{"compound": "a-InGaZnO4 (low density, 5.24 g/cc)", "system": "O atom (bonded to 2 In, 1 Ga and 1 Zn at 1.86 to 2.19 Å), defect-free, melt-quenched sample 5", "method": "r2SCAN with semicore states", "remark": "such values missed their lab check; a learned potential made the glass", "¹⁷O quadrupolar coupling constant C_Q [MHz]": 3.15}